Within PET-OMat-S (machine-learned potential), a (001)-oriented CoAl₂ surface (No. 139) (12.4 Å thick film) is found to have a surface energy σ of 1.3 J m-2.

a (100)-oriented CaCu₂Si₂ surface (No. 139) (8.1 Å thick film) was studied in DFT (r2SCAN) (remark: doubtful: it includes the strain energy of another functional's geometry), where its surface energy σ equals 1.3 J m-2.

The (110) surface of zinc-blende GaAs (F-43m) (6.1 Å film) was studied in MACE-MPA-0+D3(BJ) (machine-learned potential), where its surface energy σ equals 0.8 J m-2. When it is measured, the surface energy is 0.76 J/m² ((110) face, fracture surface energy).

a (010)-oriented orthorhombic iron tetraboride surface (10.6 Å thick film) was studied in DFT (PBE) (remark: doubtful), where its surface energy σ equals 3.4 J m-2.